DFT results

Formula & Space group & System & Functional & Remark & Result \\
\hline
tungstenite (tungsten disulfide) & P6$_3$/mmc & molybdenum replacing tungsten ($\mathrm{Mo_{W}}$), 2H polytype, at the measured lattice, charge 0, atom: W with 6 S at 2.40 Å, 3.2 Å from the defect & HSE06 ΔSCF on r2SCAN geometries & such values missed their lab check, which had only other elements & core-level W 4f binding-energy shift (relative to the perfect crystal) 0.02 eV \\
germanium & Fd-3m & in biaxial tension in (100), equal strains in the plane, free along its normal & r2SCAN & - & distance between the Ge-Ge neighbours that the load stretches most (at 10% biaxial strain) 2.569 Å; distance between the Ge-Ge neighbours that the load stretches most (at 12% biaxial strain) 2.589 Å; distance between the Ge-Ge neighbours that the load stretches most (at 14% biaxial strain) 2.606 Å; distance between the Ge-Ge neighbours that the load stretches most (at 16% biaxial strain) 2.621 Å; distance between the Ge-Ge neighbours that the load stretches most (at 17.3% biaxial strain) 2.631 Å; distance between the Ge-Ge neighbours that the load stretches most (at 18% biaxial strain) 2.635 Å \\
orthorhombic antipolar Hf$_{0.5}$Zr$_{0.5}$O$_2$ (space group No. 61, Pbca) containing antimony on 12.5% of its cation sites and charge-balancing oxygen vacancies on 3.12% of its O sites & - & stress-free, one quasi-random Hf14Zr14Sb4O62 cell & r2SCAN+rVV10 & not checked against measurements & calculated band gap (counting any defect levels) 2.49 eV \\
monoclinic zirconia & P2$_1$/c & lanthanum replacing zirconium ($\mathrm{La_{Zr}}$), charge +2, spin 3/2, about C1 symmetry, nucleus: Zr with 7 O at 2.03 to 2.33 Å, 5.72 Å from the atom with the most spin & PBEsol on HSE06 geometries & a lower, rearranged state exists; the isotropic part lacks core polarization & axial ⁹¹Zr hyperfine coupling b (A∥ = a + 2b) -1.53 MHz \\
Br atom elimination from MoBr$_2$(CO) upon gas-phase electron capture to leave the MoBr(CO)⁻ anion & - & - & r2SCAN-D4//ωB97X-D3(BJ) & not checked against measurements & thermochemical threshold energy at 0 K 1.48 eV \\
beta-silicon carbide & - & complex of boron replacing carbon and boron replacing carbon ($\mathrm{B_{C}}$–$\mathrm{B_{C}}$), in its lowest form at each charge & DD-r2SCAN & not checked against measurements & lowest principal value of the elastic dipole (positive if it expands the crystal) (charge +1, Fermi level at the valence band top) -3.1 eV; middle principal value of the elastic dipole (positive if it expands the crystal) (charge +1, Fermi level at the valence band top) 16.5 eV; highest principal value of the elastic dipole (positive if it expands the crystal) (charge +1, Fermi level at the valence band top) 24.2 eV \\
amorphous phase of Al$_2$SiO$_5$ & - & reaction Si-O + H2O → Si-OH + H-O of one molecule with one Si-O bond, at one 1.61 Å bond picked for a low product, with the attacked Si bonded to 4 O, and the leaving O to 1 Si and 1 Al at an angle of 113° to the bond & rev-vdW-DF2 on r2SCAN+rVV10 geometries & not checked against measurements; a learned potential made the glass; other bonds change too; the search is unsure in glasses with a metal & energy of the molecule beside the bond before it reacts (relative to the free gas and the empty glass) -1.60 eV \\
reaction NbBr$_5$(g) + SiH$_3$N(CH$_3$)$_2$(g) → Nb(N(CH$_3$)$_2$)Br$_4$(g) + SiH$_3$Br(g) (ligand exchange) & - & - & ωB97M-V//ωB97X-D3(BJ) & - & Eckart tunneling factor at the highest transition state (100 °C) 1; Eckart tunneling factor at the highest transition state (200 °C) 1; Eckart tunneling factor at the highest transition state (300 °C) 1; Eckart tunneling factor at the highest transition state (400 °C) 1 \\
amorphous InGaZnO4 of low density (5.24 g/cm³) & - & O atom (bonded to 2 In and 1 Ga; 2.81 Å from the defect) at an O vacancy holding one H (charge +1; as H on metal; the missing O was bonded to 2 Ga and 2 Zn; nearest metals Ga at 1.8 Å, Ga at 1.9 Å, Zn at 2.6 Å, Zn at 3.3 Å and Zn at 3.6 Å) & r2SCAN & such values missed their lab check; a learned potential made the glass & quadrupole coupling C_Q of ¹⁷O 4.67 MHz; field-gradient asymmetry η 0.77 \\
*Al(CH$_3$)Br$_2$ → *Al(CH$_3$)Br + *Br over Mo(110) & - & - & optB88-vdW//rev-vdW-DF2 & the same calculation in rev-vdW-DF2 missed its lab check; no saddle, as the path falls straight to the products; a reactant or product has no intact minimum; further bonds break past the saddle & energy of the proposed path's top relative to the gas-phase reactant -2.75 eV \\
aqueous cleavage of the Si-O bond of Si(OSi(OH)3)(OH)2-OSi(OH)3 (a cluster model of SiO2) by H3PO4 & - & 3 further explicit waters, etchant at 1 mol/L, associative path & PBE0-D3(BJ)/SMD//B3LYP-D4 & this method missed its lab check & Gibbs energy barrier at 25 °C (largest rise from the reactants or any minimum reached first) 60.7 kJ/mol; log10 of the Eyring rate per bond in s⁻¹ (25 °C, 1 mol/L of etchant) 2.2 \\
Ru monomer on Zn(0001) & - & - & transition-state theory on RPBE & the same calculation in r2SCAN+rVV10 missed its lab check on barriers; the adatom is partly embedded, or the surface buckles under it; the prefactor is assumed, and may be tenfold off & rate per path of hopping in the easiest direction (25 °C) 0.0020 s⁻¹; rate per path of hopping in the easiest direction (100 °C) 3.2 s⁻¹; rate per path of hopping in the easiest direction (250 °C) 16000 s⁻¹; rate per path of hopping in the easiest direction (400 °C) 1.9e+06 s⁻¹ \\
(101)-oriented α-cristobalite SiO$_2$ with a single-silanol surface concentration of 4.9 × 10¹⁴ cm⁻² & - & C atom (in a molecule with no bond to the surface; bonded to 3 H and Si; one of 3 alike) of intact adsorbed SiMe3(NMe2), coverage 0.61 per nm² & HSE06 ΔSCF on r2SCAN+rVV10 geometries & its lab check passed, but had no case like this & core-level C 1s binding energy (from the vacuum level of the adsorbate-free surface, calibrated to one measured line) 289.69 eV \\
two-atom system of uncharged H and Ne in free space & - & lowest electronic state found, relative to the separate atoms & scalar-relativistic Hartree-Fock & not checked against measurements & interaction energy (0.25 Å apart) 168.2 eV; interaction energy (0.3 Å apart) 109.3 eV; interaction energy (0.35 Å apart) 72.95 eV; interaction energy (0.4 Å apart) 49.85 eV; interaction energy (0.45 Å apart) 34.85 eV; interaction energy (0.5 Å apart) 24.97 eV \\
a-Al$_2$O$_3$ surface at a coverage of 7.2 F nm⁻² & - & etch step *AlF2 + HF(g) → *AlF2-F + H (on 1 O) (HF splitting its H-F bond), at a site with one Al that starts bonded to F at 1.65, F at 1.72, O at 1.79 and O at 1.82 Å, 1.11 nm² cell & transition-state theory on HSE06-D3(BJ)//r2SCAN+rVV10 & not checked against measurements; a higher saddle may lie on the way; a lower path may exist; one patch of a glass that a learned potential made; one site of one small amorphous model; the surface is metastable, as it has a lower form & log10 of the rate of crossing the barrier in s⁻¹ (from the gas at 1 Torr, per free site, 250 °C) 1.5; log10 of the rate of crossing the barrier in s⁻¹ (from the gas at 1 Torr, per free site, 600 °C) 1.9; log10 of the rate constant of crossing the barrier in s⁻¹ (from the adsorbed state, 25 °C) -3.5; log10 of the rate constant of crossing the barrier in s⁻¹ (from the adsorbed state, 250 °C) 3.4; log10 of the rate constant of crossing the barrier in s⁻¹ (from the adsorbed state, 600 °C) 7.2 \\
layer-ordered wurtzite AlN with Sc on 50% of cation sites, all in every second (0001) cation layer & - & stress-free, Al24Sc24N48 cell, single domain & r2SCAN+rVV10 & functionals disagree widely & piezoelectric constant d33 20.5 pm/V; piezoelectric constant d33,f of a clamped film (along c) 9.61 pm/V \\